SiH4 on O-precovered Pt(111) (quarter monolayer, fcc hollows, 2×2 periodicity), coverage 0.94 per nm², intact; r2SCAN+rVV10 (remark: at best metastable, as a reacted form is lower in r2SCAN+rVV10); minimum non-bonding separation of adsorbate Si from surface Pt: 3.70 angstrom; largest Si-H bond length change upon adsorption: 0.005 angstrom